Task: estimate the GGA-PBE result for Pb incorporated on the In sublattice (next to 6 In and 6 Ti) in InTiZrN in P-6m2 (1 in 8).
Answer: density of states within about 0.4 eV of the Fermi level 0.555 states/eV per atom

Task: estimate the rSCAN result for C incorporated on the N sublattice (next to 1 Hf, 2 Ti and 3 Zr) in Ti2Zr4HfN7 in Cm (14.3% C).
Answer: density of states within about 0.4 eV of the Fermi level 0.339 states/eV per atom

Task: estimate the MACE-MPA-0 (machine-learned potential) result for a (110)-oriented surface of nickel disilicide (NiSi2) in Fm-3m (7.7 Å film).
Answer: surface energy 1.2 J/m²

Task: estimate the GGA-PBEsol result for an isolated sheet of ordered Mo0.5W0.5S2.
Answer: ionization potential 5.9 eV

Q: What does PBE+D3(BJ) give for the neutral S vacancy (site 3 of 7) in Mo2W2S7Se in Pm (24-atom cell)?
A: The calculated gap between filled and empty levels is 0.095 eV.

Q: What does r2SCAN meta-GGA give for a (010)-oriented surface of Cd4BeSe2Te3 in Cm (8.7 Å film)?
A: The ionization potential is 5.8 eV.

Task: estimate the r2SCAN+D3(BJ) result for a sheet of W2SSe2Te in Cm (2 layers) (remark: doubtful).
Answer: electron affinity 3.4 eV

Task: estimate the DFT-LDA result for an isolated sheet of MoSTe in R3m (1 layer) (remark: doubtful: it includes the strain energy of another functional's geometry).
Answer: energy of formation -0.5 eV per atom